Computed values

Formula	Case	Functional	Remark	C_Q (e²qQ/h) of ¹¹⁵In [MHz]
amorphous InGaZnO$_4$ quenched at 270 K/ps	In atom (bonded to 6 O; 3.88 Å from the defect) at an O vacancy holding two H (charge 0; as two H on metals; the missing O was bonded to 2 Ga and 1 Zn; nearest metals Zn at 1.8 Å, Ga at 2.0 Å, Ga at 2.2 Å, In at 3.6 Å and Zn at 3.7 Å)	HSE06 on r²SCAN geometries	such values missed their lab check, which had only other elements; a learned potential made the glass; includes a lasting rearrangement of the glass	154